Compound & Space group & System & Theory & Remark & Result \\
\hline
tetragonal PbTiO$_{3}$ & P4mm, #99 & at 4 GPa & HSE06 & - & theoretical smallest direct gap 3.536 eV \\
SnGeO2 & P4/nmm & +3% biaxial strain in the (001) plane & r²SCAN+rVV10 & without LO-TO splitting & ω$_{max}$(Γ) 526 cm⁻¹ \\
KGaHg2 & F-43m & - & SCAN & - & average volume per atom 25.8 Å3/atom \\
hexagonal close-packed Al & - & - & optB88-vdW & - & N(E) within ~0.2 eV of E$_{F}$ 0.433 states/eV per atom; mean Fermi velocity ⟨v$_{F}$⟩ 14.91 10⁵ m/s \\